Calculated properties

formula, symmetry, theory, largest magnetic moment from the spin density integrated over an atomic sphere [μB]
SrVSeO6, "P-31c, trigonal", r2SCAN, 0.71
intermetallic Hf2CoRh, "P4/mmm, tetragonal", r2SCAN, 1.56